Simulation summary

Within DD-RSH-CAM, F$_\text{O}$ in MgO (Fm$\bar{3}$m) is found to have a shortest F–Mg separation, defect charge +1 of 2.21 Å, a F displacement from the ideal lattice site, charge state +1 of 0.01 Å, a shortest F–Mg separation, defect charge -1 of 1.86 Å and a F displacement from the ideal lattice site, charge state -1 of 0.89 Å.